{"compound": "amorphous SiO2 with 4.1 OH groups/nm²", "system": "Zr atom (in C5H5Zr; bonded to 5 C, and to 3 O of the surface) of the adsorbed product of the step O-H* + (O)2Zr(C5H5)(NMe2)* → (O)3Zr(C5H5)* + HNMe2 (earlier: ZrCp(NMe2)3 binds at O-H and loses NMe2 as HNMe2, then the grafted group loses NMe2 as HNMe2 to another O-H), at a coverage of 0.69/nm²", "method": "r2SCAN ΔSCF on r2SCAN+rVV10 geometries", "remark": "not checked against measurements; one small patch, and a learned potential made the glass; the surface is metastable, as it has a lower form; the product may have lower forms; less sure for a transition metal in a compound", "core-electron binding-energy shift, Zr 3d5/2, relative to Zr bonded to 3 N and 5 C in ZrCp(NMe2)3 gas [eV]": 2.43, "initial-state part of the Zr 3d5/2 shift (relative to Zr bonded to 3 N and 5 C in gaseous ZrCp(NMe2)3) [eV]": 2.57, "final-state (screening) part of the Zr 3d5/2 shift (relative to Zr bonded to 3 N and 5 C in gaseous ZrCp(NMe2)3) [eV]": -0.14}
{"compound": "fluorinated monoclinic HfO2(-111), with 18.3 F per nm², after adding 6.1 HF per nm²", "system": "one impact of a neutral 50 eV Ar atom, incidence along the surface normal, lateral distance 1.12 Å to the H atom 2.2 Å below the top and 0.58 Å to the O atom 2.9 Å below the top, slab temperature 0 K", "method": "RPBE molecular dynamics", "remark": "not checked against measurements; one trajectory, not a mean", "maximum depth d_max of Ar below the topmost host atom (negative above it) [angstrom]": 4.14, "maximum recoil energy of any slab atom [eV]": 23.62}